Calculated properties

- Y4RhAu3 [P4/mmm]: r2SCAN meta-GGA real part of the dielectric constant at a wavelength of 633 nm -4.3, Im(ε) at 633 nm 6.4
- LaAc2ThBi4 [P2/m]: r2SCAN+rVV10 real part of the dielectric constant at a wavelength of 633 nm 11, Im(ε) at 633 nm 10